## (-111)-oriented monoclinic HfO2 after surface hydroxylation (2.3 × 10¹⁴ terminal and 2.3 × 10¹⁴ bridging OH groups/cm²), surface O atom (bonded to H and Hf, and to Al of the adsorbate; 0.1 Å above the adsorbate-free surface's top heavy atom) beside the adsorbed product of the step O-H* + AlMe3 → O-AlMe2* + CH4, adsorbed at an areal density of 0.76/nm²
HSE06 ΔSCF on r²SCAN+rVV10 geometries results
remark: its lab check passed, but had no case like this; the product may have lower forms
O 1s binding energy (referenced to the vacuum level of the adsorbate-free surface, calibrated to one measured line): 537.26 eV
O 1s relative binding energy (substrate line set to zero): 2.07 eV